DFT results

PBEsol gives Si: silicon with 2 Pt and 2 H added, structure b450d7 a ΔE vs. initial structure of -1.06 eV. PBEsol gives HfO2: the (−111) surface of monoclinic HfO2 with 2 F and 2 H added, and 1 O removed, structure b4f2ca a ΔE vs. initial structure of -2.34 eV.